Simulation summary

- Ge (germanium) in Fd-3m, ordered alloy formed by replacing 1 out of every 16 Ge atoms with C, neutral Ge15C cell of symmetry F-43m, in tension along [111], other stresses relaxed: HSE06 on r2SCAN geometries (remark: on a coarse k-mesh that may miss the band edges) band gap (from the highest filled to the lowest empty level, so zero if the guest adds carriers, at r2SCAN's highest stress) 0.00 eV
- SrO in Fm-3m, cleavage on the (210) plane, cut between atomic planes 1.15 Å apart, with Sr and O outermost on both sides: r2SCAN meta-GGA (remark: on a k-mesh that may miss the band edges) calculated band gap (at a rigid opening of 1.4 Å) 3.11 eV, calculated band gap (at a rigid opening of 1.9 Å) 2.72 eV, calculated band gap (at a rigid opening of 2.6 Å) 2.38 eV, calculated band gap (at a rigid opening of 3.6 Å) 2.20 eV
- SiC (carborundum) in P6₃mc, (11-20) cleavage, 4H polytype, cut between atomic planes 1.54 Å apart, with Si and C outermost on both sides: r2SCAN meta-GGA (remark: on a k-mesh that may miss the band edges) calculated band gap (rigidly separated, far apart) 0.65 eV
- AlSb (aluminium antimonide) in F-43m, in shear on (111) along [11-2], other stresses relaxed: HSE06 on r2SCAN geometries (remark: on a coarse k-mesh that may miss the band edges) band gap (at r2SCAN's highest stress) 0.00 eV
- NaCl (common salt) in Fm-3m, in tension along [100], other stresses relaxed: HSE06 on r2SCAN geometries (remark: past the first instability in r2SCAN; on a coarse k-mesh that may miss the band edges) band gap (at r2SCAN's highest stress) 6.15 eV